Calculated properties

compound	system	theory	remark	result
the reaction Ru(CO)2* → Ru(CO)* + CO* on Ru(0001) precovered with 11.8 O per nm²	1.02 nm² cell	harmonic transition-state theory on r2SCAN+rVV10//rev-vdW-DF2	the same calculation in rev-vdW-DF2 missed its lab check on clean surfaces' barriers; the barrier may be too high, as the path starts above the reactants' lowest state; the saddle has no imaginary mode on a rigid slab; the barrier may be too low, as DFT didn't follow the whole path	log10 of the forward rate constant in s⁻¹ at 200 °C 4.2; log10 of the forward rate constant in s⁻¹ at 300 °C 5.6; log10 of the forward rate constant in s⁻¹ at 400 °C 6.6; log10 of the reverse rate coefficient in s⁻¹ per surface site at 300 °C, for unit coverages of the reacting species 5.4
SiIN(CH3)2(ads) → SiN(CH3)2(ads) + I(ads) on C54-TiSi2(131) (Si/Ti termination, a < b < c)	-	harmonic transition-state theory on RPBE//rev-vdW-DF2	a bond is so stretched that an adsorbate may be little more than its pieces; the barrier may be far too high, as the path may not begin at the reactant's lowest pose; the path may not begin at the reactant's pose; the saddle is mainly another motion than the bond's breaking	log10 of the forward rate constant in s⁻¹ at 200 °C -1.4; log10 of the forward rate constant in s⁻¹ at 300 °C 1.0; log10 of the forward rate constant in s⁻¹ at 400 °C 2.7
reaction Mo(EtCp)* + O* → Mo(cyclo[C(CH2CH2)CHCHCHCH])* + OH* on Mo(110)	-	harmonic transition-state theory on RPBE//rev-vdW-DF2	-	log10 k_fwd (s⁻¹ per site, unit coverages) at 200 °C -8.4; log10 k_fwd (s⁻¹ per site, unit coverages) at 300 °C -4.8; log10 k_fwd (s⁻¹ per site, unit coverages) at 400 °C -2.2; log10 of the reverse rate coefficient in s⁻¹ per surface site at 300 °C, for unit coverages of the reacting species 3.9
the reaction NH2* + O* → NH* + OH* on Al/Co-terminated CoAl(110)	-	harmonic transition-state theory on rev-vdW-DF2	this method missed its lab check on barriers; a lower minimum lies just before the saddle	log10 k_fwd (s⁻¹ per site, unit coverages) at 200 °C 5.3; log10 k_fwd (s⁻¹ per site, unit coverages) at 300 °C 6.6; log10 k_fwd (s⁻¹ per site, unit coverages) at 400 °C 7.6
the reaction CH2CHCHCHO* + O* → CH2CHCHCO* + OH* on Rh(211)	-	harmonic transition-state theory on r2SCAN+rVV10//rev-vdW-DF2	the same calculation in rev-vdW-DF2 missed its lab check on barriers; the slab's lower magnetic state isn't used	log10 k_fwd (s⁻¹ per site, unit coverages) at 200 °C -2.3; log10 k_fwd (s⁻¹ per site, unit coverages) at 300 °C 0.3; log10 k_fwd (s⁻¹ per site, unit coverages) at 400 °C 2.2; log10 of the reverse rate coefficient in s⁻¹ per surface site at 300 °C, for unit coverages of the reacting species -0.6
CH3* + O* → CH2* + OH* step on the (111) surface of Ir	-	harmonic transition-state theory on RPBE//rev-vdW-DF2	-	log10 k_fwd (s⁻¹ per site, unit coverages) at 200 °C -1.8; log10 k_fwd (s⁻¹ per site, unit coverages) at 300 °C 0.7; log10 k_fwd (s⁻¹ per site, unit coverages) at 400 °C 2.4; log10 of the reverse rate coefficient in s⁻¹ per surface site at 300 °C, for unit coverages of the reacting species 3.6
reaction Sc(CH3CH(CH2)CH3)I2* → Sc(CH3C(CH2)CH3)I2* + H* on Al/Sc-terminated Al3Sc(111)	-	harmonic transition-state theory on rev-vdW-DF2	this method missed its lab check on barriers; the barrier may be too low, as DFT didn't follow the whole path	log10 of the forward rate constant in s⁻¹ at 200 °C 7.7; log10 of the forward rate constant in s⁻¹ at 300 °C 8.6; log10 of the forward rate constant in s⁻¹ at 400 °C 9.3; log10 of the reverse rate coefficient in s⁻¹ per surface site at 300 °C, for unit coverages of the reacting species 7.1
SiClF_ad → SiF_ad + Cl_ad on RhSi(011) (MnP-type, Si-terminated, axes b < a < c)	-	harmonic transition-state theory on RPBE//rev-vdW-DF2	-	log10 of the forward rate constant in s⁻¹ at 200 °C 9.5; log10 of the forward rate constant in s⁻¹ at 300 °C 10.1; log10 of the forward rate constant in s⁻¹ at 400 °C 10.5; log10 of the reverse rate coefficient in s⁻¹ per surface site at 300 °C, for unit coverages of the reacting species 8.2